F-43m phase of BP with Te-for-P substitution at 3.12% of the P positions (doping level 1.3×10²¹ cm⁻³), non-SOC calculation, ordered array of neutral impurities, host at its undoped r2SCAN lattice constants | LAK on r2SCAN geometries (remark: the same calculation in HSE06 missed its lab check) | Fermi level relative to the valence band maximum: 1.997 eV | conduction-electron optical mass m_opt: 0.419 m_e | ω_p (unscreened): 2.10 eV
Ti-doped GaN (P63mc, 6.25% of Ga sites substituted, 2.7×10²¹ cm⁻³), periodic array of neutral dopants, undoped r2SCAN lattice, site symmetry m, no SOC | LAK on r2SCAN geometries (remark: the same calculation in HSE06 missed its lab check; another form is close in energy, and other methods may prefer it; the band is ill-defined, so it's taken as rigid; dopant states pin the Fermi level, so the carrier count is an estimate) | Fermi level relative to the valence band maximum: 3.371 eV | doping-induced increase in optical bandgap: 0.715 eV
H-substituted cubic SrTiO3 (Pm-3m) ([H] = 2.1×10²¹ cm⁻³, 4.17% of O sites), non-SOC calculation, ordered array of neutral impurities, host at its undoped r2SCAN lattice constants | TASK on r2SCAN geometries (remark: the same calculation in HSE06 missed its lab check) | Fermi level relative to the valence band maximum: 3.181 eV | conduction-electron optical mass m_opt: 1.01 m_e | ω_p (unscreened): 1.69 eV
BAs (F-43m) with Si on 6.25% of the B sites (2.3×10²¹ cm⁻³), periodic array of neutral dopants, at the undoped r2SCAN lattice, no spin-orbit coupling | TASK on r2SCAN geometries (remark: the same calculation in HSE06 missed its lab check; the Fermi level is uncertain) | Fermi level relative to the valence band maximum: 1.912 eV
tellurium-doped AlP (F-43m) with a dopant concentration of 3.8×10²⁰ atoms/cm³ (1.56% of the phosphorus replaced), non-SOC calculation, ordered array of neutral impurities, host at its undoped r2SCAN lattice constants | HSE06 on r2SCAN geometries (remark: this method missed its lab check) | Fermi level relative to the valence band maximum: 2.481 eV | conduction-electron optical mass m_opt: 0.367 m_e | ω_p (unscreened): 1.19 eV
iodine-doped ZnTe (F-43m) with a dopant concentration of 5.6×10²⁰ atoms/cm³ (3.12% of the tellurium replaced), periodic dopant array, charge state q = 0, cell fixed to the undoped r2SCAN+rVV10 lattice, no SOC | LAK on r2SCAN geometries (remark: the same calculation in HSE06 missed its lab check; the sampled k-points may miss some valleys) | Fermi level relative to the valence band maximum: 2.617 eV | doping-induced increase in optical bandgap: 0.528 eV | conduction-electron optical mass m_opt: 0.263 m_e | ω_p (unscreened): 1.71 eV
tantalum-doped Zn2SnO4 (P4122) (Ta on 6.25% of Sn sites, 7.7 × 10²⁰ Ta atoms per cm³), non-SOC calculation, ordered array of neutral impurities, host at its undoped r2SCAN lattice constants | TASK on r2SCAN geometries (remark: the same calculation in HSE06 missed its lab check) | Fermi level relative to the valence band maximum: 3.808 eV | doping-induced increase in optical bandgap: 0.907 eV | conduction-electron optical mass m_opt: 0.426 m_e | ω_p (unscreened): 1.58 eV
rutile GeO2 (P42/mnm) with Sb on 4.17% of the Ge sites (1.5×10²¹ cm⁻³), periodic array of neutral dopants, at the undoped r2SCAN lattice, no spin-orbit coupling | r²SCAN (remark: the same calculation in HSE06 missed its lab check; the Fermi level is uncertain) | Fermi level relative to the valence band maximum: 3.677 eV | doping-induced increase in optical bandgap: 1.460 eV